{"compound": "2H-WSe₂", "system": "W vacancy next to a W vacancy, 2H polytype, at the measured lattice, charge 0, atom: Se with 2 Se at 2.49 to 2.59 Å and 1 W at 2.51 Å, bonded to the defect's own Se", "method": "HSE06 ΔSCF on r2SCAN geometries", "remark": "such values missed their lab check, which had only other elements", "change in selenium 3d binding energy from its perfect-crystal value [eV]": 0.27}
{"compound": "diamond cubic Si", "space_group": "Fd-3m", "system": "As on Si's site next to Se on Si's site, charge +1, atom: Se with 3 Si at 2.39 Å, part of the defect", "method": "PBEsol ΔSCF on r2SCAN geometries", "remark": "such values missed their lab check, which had only other elements; one k-point can split like atoms by about 0.3 eV; less sure, as charge may have moved towards the hole", "Se 3d XPS chemical shift vs. Se on the Si site (q = 0) [eV]": 0.03}